Simulation summary

At the optB88-vdW//r2SCAN+rVV10 level, the reaction [C4H12NSi]* + Mo(PhEt)2 → [C4H12NSi]Mo(PhEt)* + PhEt (Mo(PhEt)2 = bis(ethylbenzene)molybdenum) at a full inhibitor layer of bis(dimethylamino)dimethylsilane (bound by SiMe2(NMe2)2 + H* → SiC4H12N* + C2H7N; 2.1 per nm²) on amorphous SiO2 with 4.1 OH per nm² (1.45 nm² cell) (remark: not checked against measurements; from a constrained structure, not a true saddle; one patch of a glass that a learned potential made; the slab has a lower form) shows a transition-state energy relative to the separated reactants of 0.84 eV and a ΔE‡ (from the adsorbed state) of 1.90 eV.

According to HSE06 ΔSCF on r2SCAN geometries, the O_i-O_i associate in InGaZnO4 (P2/m) (Ga and Zn ordered in rows, charge -2, on the O site with 2 Ga at 1.89 to 1.90 Å and 2 Zn at 1.99 to 2.34 Å, atom: Zn with 6 O at 1.98 to 2.48 Å, 2.1 Å from the defect) (remark: such values missed their lab check, which had only other elements) has a Zn 2p core-level binding energy shift from the defect-free crystal of -0.93 eV.

According to a mean-field microkinetic model on rev-vdW-DF2 (worse than guessing on published processes), thermal ALD of Ru on Ru(0001) from Ru(dmpd)2, then O2, then NH3 (doses: 10 Pa for 2 s then 100 Pa for 10 s then 100 Pa for 10 s, with 5 s purges, dmpd: 2,4-dimethylpentadienyl) (remark: this model missed its lab check; the model has no sink for the precursor's carbon, so any that stays limits growth; no sign that the precursor is stable; rests on which adsorbates are assumed to crowd each other; the precursor may go on decomposing, so the real window may end far lower; the film may be impure; the window has gaps) has a highest temperature of the ALD window, scanned from 50 to 400 °C of 400 °C.

According to DFT-r2SCAN, Ru_i in monoclinic HfO2 (in its lowest form at each charge) (remark: the spin is unsure; the supercell may bias an open shell's anisotropy; not checked against measurements) has a lowest eigenvalue of the elastic dipole tensor in charge state +2, with the Fermi level at the VBM (positive for lattice expansion) of 4.9 eV, an intermediate principal value of the elastic dipole tensor (positive = expansive) for charge state +2, Fermi level at the VBM of 13.8 eV and a most positive principal value of the elastic dipole tensor for charge state +2, Fermi level pinned at the VBM (positive for an expansive defect) of 18.4 eV.